## interstitial N at the (103)[010] symmetric tilt grain boundary in C11b MoSi$_2$, 1 solute atom per 0.99 nm²
PBEsol results
remark: not checked against measurements
ground-state-site segregation energy from an interstitial site in bulk MoSi$_2$ (negative if energetically favourable): -1.07 eV